## Ni2CuTe4S2 (Cm, #8)
MACE-MPA-0 (machine-learned potential) results
remark: doubtful: it includes the strain energy of another functional's geometry
formation energy: -0.14 eV atom⁻¹